formula & system & functional & remark & result \\
\hline
thermal atomic layer deposition of cobalt on Co(0001) from cobalt acetylacetonate (Co(acac)2) and HCHO & doses: 10 Pa for 2 s then 100 Pa for 10 s, with 5 s purges, acac: acetylacetonate & a mean-field microkinetic model on rev-vdW-DF2 (worse than guessing on published processes) & this model missed its lab check; may miss an oxide, with no Hubbard U; the model has no sink for the precursor's carbon, so any that stays limits growth; saturation is unsure, as dense layers rebuild the surface; self-limited growth, with solid C favoured & net Co atom uptake per ALD cycle at 400 °C 0.39 atoms/nm² \\
CpCo(CO)2/purge/SiHCl3/purge/H2/purge cycle for thermal CoSi2 ALD on the Co/Si-terminated CoSi2(110) substrate & doses: 10 Pa for 2 s then 100 Pa for 10 s then 100 Pa for 10 s, with 5 s purges & a mean-field microkinetic model on RPBE//rev-vdW-DF2 (worse than guessing on published processes) & this model missed its lab check; the precursor already loosens a ligand as it lands; the model has no sink for the precursor's carbon, so any that stays limits growth; no growth of CoSi2; that may be false, as this functional puts deposition too far uphill & net Co atom uptake per ALD cycle at 100 °C 0.00 atoms/nm²; net Si atom uptake per ALD cycle at 100 °C 0.00 atoms/nm² \\